Calculated properties

1. RbGaTe2 in I4/mcm: r2SCAN+rVV10 ΔEf -0.8 eV/atom
2. LiAc2CoO6 in I4/mmm: r2SCAN+U VB1–VB2 splitting in the spin channel of the VBM 0.00 eV
3. Sc₂Se₃ in No. 163: DFT (r2SCAN) pressure derivative of the band gap -38.3 meV/GPa, calculated hydrostatic deformation potential of the gap (dE_g/dlnV) 2.07 eV, calculated direct-gap volume deformation potential aV 2.19 eV, bulk modulus of elasticity 54.2 GPa
4. UFr₂Se₄ in No. 139: hybrid DFT (HSE06) calculated smallest direct band-gap energy Eg,dir 0.93 eV, calculated SOC-corrected band gap 0.48 eV, calculated Eg^dir (with SOC) 0.48 eV
5. Y₆N₃SeS₂ in No. 12: DFT (r2SCAN) wavelength at the reflectance minimum 490 nm, reflectance at the dip 10 %
6. AgK₂RbF₆ in No. 14: r2SCAN shifted to the HSE06 gap n∞ 1.56, high-frequency dielectric constant ε∞ 2.42, index of refraction at 589 nm 1.60, optical anisotropy Δn in the long-wavelength limit 0.011, birefringence Δn at 589 nm 0.013, Abbe number Vd 18
7. Sr2RhP in R3m: r2SCAN+rVV10 absorption cross section per unit volume of a small sphere in water from 400 to 700 nm 41 μm²/μm³, absorption cross section per unit volume of a small sphere in water from 700 to 1350 nm 6.0 μm²/μm³
8. MgRb₂HF₃ in No. 71: DFT (r2SCAN) mean Rb Bader volume 24.7 Å3, mean Mg Bader volume 5.0 Å3, mean H Bader volume 12.1 Å3, mean F Bader volume 15.6 Å3
9. CdRb₄Si₂O₇ in No. 2: DFT (r2SCAN) calculated smallest direct band-gap energy Eg,dir 3.02 eV
10. ZnLaPO in No. 129: r2SCAN shifted to the HSE06 gap calculated optical absorption onset relative to Eg 1.22 eV, direct absorption onset at α = 10 μm⁻¹ 3.32 eV, α_direct at λ = 589 nm 0.077 per μm, photovoltaic efficiency limit of a 0.5 μm film from direct optical transitions 6.1 %
11. AgY₂La in No. 99: DFT (r2SCAN) principal component of the electric field gradient at the lanthanum site -2.46 ×10²¹ V/m², La-site field-gradient asymmetry parameter 0.00, magnitude of e²qQ/h at the La site 12.2 MHz, frequency of the uppermost La NQR line 2.62 MHz, principal component of the electric field gradient at the silver site -5.89 ×10²¹ V/m², Ag-site field-gradient asymmetry parameter 0.00
12. NpCaNa₂F₈ in No. 119: r2SCAN shifted to the HSE06 gap direct absorption onset at α = 1 μm⁻¹ 6.98 eV, calculated optical absorption onset relative to Eg 2.86 eV, direct absorption onset at α = 10 μm⁻¹ 7.18 eV, α_direct at λ = 589 nm 0.00 per μm, photovoltaic efficiency limit of a 0.5 μm film from direct optical transitions 0.0 %
13. C14H12O4 in P-1: r2SCAN+rVV10 mean C Bader volume 10.0 Å3, mean H Bader volume 4.9 Å3, mean O Bader volume 16.2 Å3
14. Rb2NpBr2Cl4 in I4/mmm: r2SCAN+rVV10 shifted to the HSE06 gap n∞ 1.74, high-frequency dielectric constant ε∞ 3.03, index of refraction at 589 nm 1.77, optical anisotropy Δn in the long-wavelength limit 0.026, birefringence Δn at 589 nm 0.031, Abbe number Vd 34
15. UKRb₂O₄ in No. 12: r2SCAN+U shifted to the HSE06 gap refractive index at 589 nm in a direction 28° from the a axis 1.75, n (E ∥ b, λ = 589 nm) 1.84, n (λ = 589 nm, E at 41° to c) 1.88
16. ZnNi₂Sr₂ in No. 15: DFT (r2SCAN) ΔEf -0.1 eV/atom
17. Ca2Ni4Ge3Sb in P-4m2: DFT (r2SCAN) wavelength at the reflectance minimum 430 nm, reflectance at the dip 34 %
18. Ni₁₂NbSi₃ in No. 123: DFT (r2SCAN) lightness (L*) 84, CIELAB a* 1, CIE 1976 b* coordinate 5, C* (CIELAB color) 5
19. Ga₂Co₅V in No. 139: DFT (r2SCAN) Ga 4p orbital occupancy per atom 2.6, centre of gravity of the occupied Ga 4p states with respect to the Fermi energy -4.44 eV
20. BiIn2Se4 in I4/m: r2SCAN+rVV10 K0 22 GPa
21. Pd₂Ca₃Ge₇ in No. 65: DFT (r2SCAN) Fermi-level DOS projected onto Ca 3d orbitals (per eV per Ca atom) 0.29, Fermi-level DOS projected onto Pd 4d orbitals (per eV per Pd atom) 0.23, Fermi-level DOS projected onto Ge 4s orbitals (per eV per Ge atom) 0.086, Fermi-level DOS projected onto Ge 4p orbitals (per eV per Ge atom) 0.43
22. SnScCsF₆ in No. 143: DFT (r2SCAN) Sn 5p orbital occupancy per atom 0.8, tin 5p band centre (filled states only, valence band top at zero) -3.29 eV, F 2p orbital occupancy per atom 5.6, fluorine 2p band centre (filled states only, valence band top at zero) -3.16 eV
23. C₁₆H₁₀Cu₃N₇S₃ in No. 1: r2SCAN+rVV10 hole effective mass at 13° from the a axis 0.88 m_0, hole effective mass at 13° from the normal to the ab plane 1.9 m_0
24. Rb₆GeBr₈ in No. 148: r2SCAN+SOC valence-band spin splitting 0.00 meV, VB spin-splitting coefficient α 0.00 eV Å, ΔSO (conduction band) 0.13 eV, conduction-band spin splitting 0.00 meV, coefficient α of the linear-in-k spin splitting in the conduction band 0.00 eV Å
25. GaS in R3m: r2SCAN+rVV10 shifted to the HSE06 gap calculated optical absorption onset relative to Eg 0.58 eV, direct absorption onset at α = 10 μm⁻¹ 3.98 eV, α_direct at λ = 589 nm 0.00 per μm, photovoltaic efficiency limit of a 0.5 μm film from direct optical transitions 4.5 %
26. Al₂GaMg₆ in No. 15: DFT (r2SCAN) absorption cross section per unit volume of a small sphere in water from 400 to 700 nm 5.9 μm²/μm³, absorption cross section per unit volume of a small sphere in water from 700 to 1350 nm 1.5 μm²/μm³
27. NpSr₂Rb₃Te₆ in No. 12: r2SCAN+rVV10 shifted to the HSE06 gap n∞ 2.77, high-frequency dielectric constant ε∞ 7.69, index of refraction at 589 nm 2.25, optical anisotropy Δn in the long-wavelength limit 0.321, birefringence Δn at 589 nm 0.884, direct absorption onset at α = 1 μm⁻¹ 0.85 eV
28. UY₂Na₃S₆ in No. 12: DFT (r2SCAN) nearest-neighbour bond length d(Y–S) 2.76 Å, nearest-neighbour bond length d(U–S) 2.82 Å, nearest-neighbour bond length d(Na–S) 2.89 Å
29. VK₂Cl₄F₂ in No. 12: r2SCAN+U net magnetic moment μ 0.0 Bohr magnetons per atom
30. InZnRhBa in No. 160: DFT (r2SCAN) ε′(633 nm) -12, dielectric loss factor ε″ at 633 nm wavelength 14
31. VCs₃S₄ in No. 62: r2SCAN+rVV10 shifted to the HSE06 gap direct absorption onset at α = 1 μm⁻¹ 2.96 eV, calculated optical absorption onset relative to Eg 0.08 eV, direct absorption onset at α = 10 μm⁻¹ 3.07 eV, α_direct at λ = 589 nm 0.00 per μm, photovoltaic efficiency limit of a 0.5 μm film from direct optical transitions 5.0 %
32. NpHgSr₂O₆ in No. 12: DFT (r2SCAN) nearest-neighbour bond length d(Np–O) 2.01 Å, nearest-neighbour bond length d(Hg–O) 2.28 Å, nearest-neighbour bond length d(Sr–O) 2.48 Å